Computed values

formula  space group  case  theory  remark  result
NbRhAs$_2$(001) surface  Pnma  film thickness 12.7 Å  HSE06 hybrid DFT  -  density of states within about 0.2 eV of the Fermi level 0.368 states/eV per atom
Y3PdCu2  P4/mmm  (110) surface, 7.3 Å film  rVV10  -  density of states within about 0.2 eV of the Fermi level 0.869 states/eV per atom
PdCrO$_4$(110) surface  I4$_1$md  film thickness 8.9 Å  optB88-vdW  -  density of states within about 0.2 eV of the Fermi level 0.339 states/eV per atom; spin polarisation near the Fermi level 28.31 %; largest spin moment on one atom 1.720 μB
Pd$_5$Au(100) surface  C2/m  film thickness 4.5 Å  MVS  -  density of states within about 0.2 eV of the Fermi level 2.112 states/eV per atom
ErCoSi$_2$  Cmcm  -  rVV10+U  -  density of states within about 0.2 eV of the Fermi level 0.496 states/eV per atom; spin polarisation near the Fermi level 0.05 %; largest spin moment on one atom 3.027 μB
FeCo$_5$Al$_4$  -  film, in (110) orientation,, thickness ≈ 8 Å, Zn substituted for the outermost Al  DFT (PBEsol)  -  density of states within about 0.2 eV of the Fermi level 0.849 states/eV per atom; largest spin moment on one atom 2.857 μB
ScGe  Pnma  -  WC  -  density of states within about 0.2 eV of the Fermi level 0.471 states/eV per atom
CrPd$_4$(110) surface  I4/m  film thickness 12.9 Å  MVS  not the ground state  density of states within about 0.2 eV of the Fermi level 1.287 states/eV per atom; spin polarisation near the Fermi level 76.36 %; largest spin moment on one atom 3.619 μB